Computed values

Calculations on the reaction Nb(CH3)3Cl2(g) + Si3H8(g) → NbSi2(s) + SiCl2(g) + 5/2 H2(g) + 3 CH4(g) with rev-vdW-DF2 (remark: this method missed its lab check, putting depositions too far uphill) yield an electronic energy change of the reaction, ΔE of -3.66 eV, a reaction free energy ΔG(T = 200 °C, p_i = 1 bar for each gas) of -5.75 eV, a reaction free energy ΔG(T = 300 °C, p_i = 1 bar for each gas) of -6.19 eV and a reaction free energy ΔG(T = 400 °C, p_i = 1 bar for each gas) of -6.62 eV.